Calculated properties

* Cu5 Sc4 Zr1 (P4/mmm): GGA-PBEsol DOS near EF (about ±0.4 eV) 0.911 states/eV per atom
* Ag1 Al4 Ti3 (P2/m), point defect V_Ti (q = 0) (next to 8 Al and 4 Ti), 32-atom cell: LDA DOS near EF (about ±0.4 eV) 0.738 states/eV per atom
* Mg3ZrIr4 (P4/mmm), neutral Zr-on-Mg antisite (site 1 of 3), 32-atom cell: HISS DOS near EF (about ±0.4 eV) 0.259 states/eV per atom
* Al1 Au1 Mo1 Ti1 (Pmmm): WC DOS near EF (about ±0.4 eV) 0.652 states/eV per atom